First-principles data

According to r2SCAN meta-GGA, ordered InAs0.5P0.5 [I-42d, No. 122] has a net spin moment of 0.00 μB/atom.